Calculated properties

We ran DFT-LDA on B$_3$InN$_2$As$_2$ in P3m1, no. 156 and found that its density of states N(E) averaged over approximately E$_F$ ± 0.2 eV is 0.060 states/eV per atom.
When CuPt-ordered InSb$_{0.5}$As$_{0.5}$ in R3m, no. 160 is calculated with DFT (PBE) (remark: doubtful), the density of states N(E) averaged over approximately E$_F$ ± 0.2 eV is 0.040 states/eV per atom.